TiPd2In (P4/mmm) | v2-sregTM | DOS near E_F (about ±0.2 eV) 0.594 states/eV per atom | ⟨v_F⟩ 3.439 10⁵ m/s
WRhCoCu (F-43m) | HSE06 | DOS near E_F (about ±0.2 eV) 0.484 states/eV per atom | spin polarization near E_F 74.71 % | maximum local spin moment 1.697 μB